First-principles data

According to DFT-r2SCAN, a B2 P1 Sb1(11-20) slab (space group P3m1) (t_film = 3.5 Å) has a calculated smallest direct gap of 1.060 eV.
According to DFT-r2SCAN, the (10-10) surface of MgTe (space group P63mc) (12.0 Å film) has a calculated smallest direct gap of 2.428 eV. In the lab, bulk MgTe (zincblende, F-43m) shows a band gap of 3.4 eV (direct, low temperature).